the gas-phase dissociation HfCl3(NEt2) → HfCl3 + NEt2 was studied in r2SCAN-D4//ωB97X-D3(BJ) (remark: not checked against measurements), where its dissociation energy at 0 K equals 4.02 eV.
Within r2SCAN-D4//ωB97X-D3(BJ), the removal of one chlorine atom from an isolated C₂HCl₃ molecule to leave CCl₂CH (parent molecule: trichloroethylene) (remark: not checked against measurements) is found to have a dissociation energy at 0 K of 3.90 eV.
Within ωB97M-V//ωB97X-D3(BJ), the gas-phase dissociation MoCl(OMe) → Mo(OMe) + Cl (remark: not checked against measurements) is found to have a dissociation energy at 0 K of 4.34 eV.
Within B2GP-PLYP-D3(BJ)//ωB97X-D3(BJ), the gas-phase dissociation ZrCl(OH)3 → Zr(OH)3 + Cl (remark: not checked against measurements) is found to have a dissociation energy at 0 K of 5.15 eV.